Calculated properties

clean ruthenium (0001) surface, reaction Ru(EtCp)2 → C14H17Ru* + H* (by C-H scission; Ru(EtCp)2 = bis(ethylcyclopentadienyl)ruthenium) at a full inhibitor layer of HCOOH (bound by HCOOH → CHO2* + ½ H2; 7.6 per nm²), less one molecule per cell,, 1.57 nm² cell / optB88-vdW//r2SCAN+rVV10 (remark: not checked against measurements) / energy of the adsorbed products relative to the separated reactants: 0.64 eV
clean molybdenum (110) surface, reaction [C2H5S]* + Mo(CO)6 → [C2H5S]Mo(CO)5* + CO at a full inhibitor layer of ethanethiol (bound by EtSH → C2H5S* + ½ H2; 5.9 per nm²), less one molecule per cell,, 1.54 nm² cell / optB88-vdW//r2SCAN+rVV10 (remark: not checked against measurements; the separated products may be too high) / reaction energy from the separated reactants to the separated products: -0.12 eV